With DFT-r2SCAN, we obtain for AgInAt4 [I-4] (-0.8% biaxial strain in the (001) plane) a lowest optical phonon at the zone centre (negative if imaginary) of 21.11 cm⁻¹, a mean electronic relative permittivity of 5.020 and a long-wavelength refractive index (mean over directions) of 2.241.
With MACE-MPA-0 (machine-learned potential), we obtain for SnSiO₄ [I4̄] (+1.5% biaxial strain in the (001) plane) a volume of 18.9 Å³ per atom.
With SCAN+rVV10, we obtain for Mo₂SSe₂Te [P3m1] (on the lattice of Hf2SSe2Te) a density of states within about 0.2 eV of the Fermi level of 0.660 states/eV per atom, a spin polarisation near the Fermi level of 98.53 % and a largest spin moment on one atom of 2.084 μB.
With DFT-r2SCAN, we obtain for Zr₄AuAg [P4/mmm] an energy of formation of -0.28 eV per atom.
With RPA@r2SCAN, we obtain for NiGe2 [Fm-3m] an energy of formation of -0.07 eV per atom.
Calculations on Fr₆H₂BrCl₃ [Cm] (-1.5% biaxial strain in the (100) plane) with PET-MAD-S 1.6 (machine-learned potential) yield an energy relative to the unstrained cell of 1.126 meV/atom and a mean in-plane stress, positive in tension of -0.285 GPa.
Calculations on Cd2Zn2STe3 [P3m1] with AM05 (remark: doubtful: the gap is so narrow that the bands may be inverted) yield a mean electron mass of 0.09 electron masses.
With DFT-PBEsol, we obtain for ZnSnS₂ [C2/m] an energy of formation of -0.45 eV per atom.